DFT results

Calculations on SrIr2P2 [P3121] with DFT (PBE) yield a ρ of 9.38 g/cm3, an energy relative to competing phases of -91 meV per atom and an energy of cohesion of 5.56 eV atom⁻¹.

With DFT (r2SCAN), we obtain for hexagonal La2YAl3 [P63/mmc] a ρ of 4.70 g/cm3, an energy relative to competing phases of 43 meV per atom, an energy of cohesion of 4.22 eV atom⁻¹ and a N(E_F) of 0.44 per eV per atom.